Simulation summary

crystal	space group	system	method	conduction band minimum below the vacuum level [eV]	experimental value
rhombohedral Al2O3	R-3	(11-20) facet, slab thickness = 7.2 Å	PBEsol	3.77	Al2O3 (amorphous): electron affinity 3 eV
orthorhombic BaCO3	Pnma	(001) facet, slab thickness = 13.3 Å	PBE+D3(BJ)	0.53	-